First-principles data

* Ag5 Ba3 [Cmcm]: r2SCAN states at the Fermi level 0.45 per eV per atom
* Rh1 S6 Ta3 [P6322]: r2SCAN states at the Fermi level 0.33 per eV per atom
* Ag4 Sc2 Zn5 [Fmmm]: r2SCAN states at the Fermi level 0.57 per eV per atom
* Ir2 Pt2 Rh1 [C2/m]: r2SCAN states at the Fermi level 1.14 per eV per atom
* Ga6 Sc1 Ti5 [C2/m]: r2SCAN states at the Fermi level 0.59 per eV per atom
* Cu9 Zr1 [C2/m]: r2SCAN states at the Fermi level 0.40 per eV per atom
* Ga4 Pt1 Rh7 [P-1]: r2SCAN states at the Fermi level 0.70 per eV per atom
* Ge7 Ir2 La3 [Cmmm]: r2SCAN states at the Fermi level 0.51 per eV per atom
* Ir2 La4 Pd1 [C2/m]: r2SCAN states at the Fermi level 0.81 per eV per atom
* Cr3Pd12Ag [P4/mmm]: r2SCAN states at the Fermi level 1.36 per eV per atom
* Al15 Cu2 La5 Pt3 [I4mm]: r2SCAN states at the Fermi level 0.42 per eV per atom
* In8 Pd6 Sc1 [R-3]: r2SCAN states at the Fermi level 0.27 per eV per atom
* Fe1 Ge2 Rh1 [Pmc21]: r2SCAN states at the Fermi level 0.43 per eV per atom
* NiPt3 [I4/mmm]: r2SCAN states at the Fermi level 1.24 per eV per atom
* Pd1 Ru1 Zr4 [Cmmm]: r2SCAN states at the Fermi level 0.73 per eV per atom
* Co1 Cu5 Y6 [Immm]: r2SCAN states at the Fermi level 0.58 per eV per atom